At the r²SCAN level, TbRh3Sn2 (space group #164) shows a density of 10.75 g/cm³, an energy above competing phases of 69 meV/atom and a states at Fermi level of 0.63 per eV per atom.
At the r2SCAN+rVV10 level, PmI3 (space group P63/mmc) shows a density of 4.41 g/cm³ and an energy above competing phases of 109 meV/atom.
According to r²SCAN, Sr5B4TeO14 (space group P4/mnc) has a density of 4.57 g/cm³, an energy above competing phases of -3 meV/atom and a cohesive energy of 5.93 eV/atom.
According to r²SCAN, Sr3Au4Al4 (space group #217) has a density of 7.46 g/cm³, an energy above competing phases of 2 meV/atom, a cohesive energy of 3.73 eV/atom and a states at Fermi level of 0.76 per eV per atom.